Calculated properties

A surface Co atom (bonded to 9 Co, and to 2 C of the adsorbate; 0.1 Å above the adsorbate-free surface's top heavy atom; one of 2 alike) beside intact adsorbed Pt(MeCp)Me3 on bare Co(0001) surface (coverage 1.19 per nm²) was studied in r2SCAN+rVV10 (remark: at best metastable, as a reacted form is lower), where its shortest bond length Co-Co equals 2.44 Å, its longest bond length Co-Co equals 2.51 Å, its shortest bond length Co-C (to the adsorbate) equals 2.24 Å and its longest bond length Co-C (to the adsorbate) equals 2.33 Å.